Relaxed structures from a DFT study of the gas-phase insertion IrCl3 + SiCl2 → Ir(SiCl3)Cl2

They can include metastable forms and fragments. Learned potentials proposed many of the starting structures.

A free molecule (5 Cl, 1 Ir and 1 Si atoms, triplet), relaxed in ωB97X-D3(BJ):
7
pbc="F F F"
Ir -1.122 1.056 0.193
Cl -1.538 1.556 -1.89
Cl -1.038 0.856 2.372
Cl -0.049 -2.262 0.703
Si 0.542 -0.507 -0.121
Cl 0.985 -0.845 -2.066
Cl 2.22 0.146 0.809

A free molecule (5 Cl, 1 Ir and 1 Si atoms, singlet), relaxed in ωB97X-D3(BJ):
7
pbc="F F F"
Ir 1.531 0.06 0.142
Cl 1.406 -0.231 2.293
Cl 1.787 -1.525 -1.326
Cl -0.992 0.792 -2.144
Si -0.671 0.328 -0.189
Cl -1.316 1.894 0.938
Cl -1.745 -1.318 0.285

The reactants' complex (5 Cl, 1 Ir and 1 Si atoms, triplet), relaxed in ωB97X-D3(BJ):
7
pbc="F F F"
Ir -0.278 0.999 0.339
Cl -0.671 1.802 -1.726
Cl 1.595 2.138 0.92
Cl -1.031 0.326 2.35
Cl 0.057 -2.675 0.752
Si -0.064 -1.032 -0.38
Cl 0.391 -1.558 -2.255
